{"formula": "tetragonal (P42/nmc) HfO2", "case": "stress-free", "xc": "r²SCAN", "remark": "not checked against measurements", "mean optical permittivity": 4.74}
{"formula": "gas-phase reaction PH2(nPr) → PH3 + propene", "xc": "CCSD(T)//PBE0-D3(BJ)", "remark": "not checked against measurements", "activation enthalpy at 298 K (one step) [kJ/mol]": 288.0}
{"formula": "α-Al2O3", "case": "Fe-for-Al substitution, charge 0, spin 5/2, about C3 symmetry, nucleus: Al with 6 O at 1.85 to 1.97 Å, 3.56 Å from the atom with the most spin, mean of 3 alike", "xc": "HSE", "quadrupole coupling eQVzz/h of ²⁷Al [MHz]": 2.18, "field-gradient asymmetry η": 0.57, "net spin on the atom (in its Voronoi cell) [electrons]": 0.003, "net p spin on the atom (in its PAW sphere) [electrons]": 0.001, "net d spin on the atom (in its PAW sphere) [electrons]": 0.001}
{"formula": "lead-doped ZrO2 in the polar Pca2_1 phase, Pb on 3.12% of cation sites with compensating V_O on 1.56% of O sites", "case": "0 GPa, one Zr31PbO63 quasirandom supercell, spatially uniform +P to −P switching, cross-plane oxygen motion through Pbcm", "xc": "HSE06 on r2SCAN+rVV10 geometries", "calculated band gap (at the transition state) [eV]": 4.1}
{"formula": "Si(110) with adsorbed H covering the rest of the surface", "case": "band of the Ge-Si stretch of SiH2 bonded to Cl and Ge (mixed with the motion of the slab's own bonds; one mode per cell) at the reacting site after the step SiH2Cl2(g) → SiH2Cl* + Cl* (at two bonded surface atoms (bare Ge and bare Ge)), supercell cross-section 1.3 nm²", "xc": "GGA-PBEsol", "remark": "the product may have lower forms; less sure, as it couples to atoms that were held", "harmonic wavenumber [cm-1]": 330}
{"formula": "amorphous InGaZnO4", "case": "O atom (bonded to 3 In, 1 Ga and 1 Zn; 3.86 Å from the defect) at an O vacancy (charge 0; the missing O was bonded to 1 In, 1 Ga and 2 Zn; nearest metals Zn at 1.5 Å, Ga at 2.0 Å, Zn at 2.3 Å, In at 2.9 Å and Ga at 3.3 Å)", "xc": "r²SCAN", "remark": "such values missed their lab check; a learned potential made the glass", "quadrupole coupling C_Q of ¹⁷O [MHz]": 1.78, "field-gradient asymmetry η": 0.10}
{"formula": "amorphous In-Ga-Zn-O (In:Ga:Zn = 2:1:3)", "case": "O atom (bonded to 3 In and 1 Zn; 3.97 Å from the defect) at interstitial H (charge -1; as a hydroxyl; nearest metals Ga at 2.4 Å, Zn at 2.5 Å, Zn at 2.5 Å, In at 2.5 Å and Zn at 2.6 Å)", "xc": "LAK on r2SCAN geometries", "remark": "such values missed their lab check; a learned potential made the glass; it may ionize in a larger cell; metals trap two of the electrons, and in HSE06 such forms are almost never as stable as charge +1; includes a lasting rearrangement of the glass", "quadrupole coupling C_Q of ¹⁷O [MHz]": 1.82}
{"formula": "atomic Ir adsorbed on Ir(111) precovered with 7.8 O per nm²", "case": "1.03 nm² cell", "xc": "rev-vdW-DF2", "shortest bond from adsorbate Ir to surface Ir [Å]": 2.56}